Computed values

MoSi2(110)/wz-Al0.86Sc0.14N(0001)/MoSi2(110) stack in short circuit, 8 cation planes thick, ordered alloy with zigzag chains of the rarer cation, tetragonal MoSi2 strained to fit the film, abrupt single-domain model by r2SCAN+rVV10 (remark: not checked against measurements) => mean out-of-plane polar cation-anion offset in the bulk 0.56 Å
shorted thin-film capacitor of wurtzite-structured Al0.67Sc0.33N(0001) with Ti-terminated TiN(111) as top and bottom electrodes, 8 cation planes thick, ordered alloy with zigzag chains of the rarer cation, rock-salt TiN strained to fit the film, single domain, with 1/3 F added for each outermost cation at its top interface, polarized toward the top interface by r2SCAN+rVV10 (remark: not checked against measurements) => mean out-of-plane polar cation-anion offset in the bulk 0.50 Å